Formula; Symmetry; Case; Functional; Remark; Result
Pb6Se5; #12; bismuth dopant on a lead site (Bi_{Pb}) (site 2 of 2), on 1 of 18 sublattice sites; SOGGA; doubtful: it includes the strain energy of another functional's geometry; substitution energy 0.7 eV
Mo4Cr3 (100) surface; #139; thickness t = 4.5 Å; HISS; -; calculated band gap 0.0 eV
FeCo4Ni7; #2; -; SevenNet-0 (machine-learned potential); -; frequency of the lowest Γ-point optical mode (negative values denote imaginary frequencies) 113.4 cm⁻¹
MgZr2Sn (100) surface; #139; thickness t = 4.3 Å; WC; -; work function φ 3.2 eV
Mg2MnNi3; #194; -; r2SCAN; -; V/N 14 Å³/atom
Pd6ZnBi; #123; lead dopant on a bismuth site (Pb_{Bi}), on 1 of 4 sublattice sites; r2SCAN; -; electronic DOS in a window of about ±0.4 eV centered on the Fermi energy 0.684 states/eV per atom
Rh2PdZn9; P4/mmm; -; r2SCAN; -; "unit-cell parameter a 3.771 Å; unit-cell parameter c 11.47 Å"
Sc6Al2N; Fm-3m; -; r2SCAN; -; V/N 19 Å³/atom
MgBiO3; #148; -; PBEsol; -; average electron effective mass 0.68 m₀
Sr2Si2S5O; #139; -; WC; -; electronic DOS in a window of about ±0.4 eV centered on the Fermi energy 0.367 states/eV per atom
BaGaGeSb3; P21/m; -; PET-OMat-S (machine-learned potential); -; bulk modulus B 28 GPa
CeRu2P2; #139; -; HSE06; -; electronic DOS in a window of about ±0.2 eV centered on the Fermi energy 0.358 states/eV per atom
ordered Ta0.5Nb0.5NiAl2 (010) surface; #8; thickness t = 9.4 Å; r2SCAN; -; "mean nearest-neighbor separation 2.525 Å; film thickness measured between the outermost atomic centers 7.943 Å; minimum interatomic distance 2.400 Å"
YAu4Zn3; #166; zirconium dopant on an yttrium site (Zr_{Y}), on 1 of 4 sublattice sites; OFR2; doubtful: it includes the strain energy of another functional's geometry; substitution energy 1.1 eV
Pt2Cu5Ge (100) surface; #55; thickness t = 7.9 Å; HSE06; -; calculated band gap 0.0 eV
PdNiSn2; #164; -; PBEsol+DMFT; -; "max. long-lived d moment (PM state) 0.069 Bohr magnetons; instantaneous d-shell moment (maximum over sites) 0.966 Bohr magnetons; quasiparticle mass renormalization 1.128"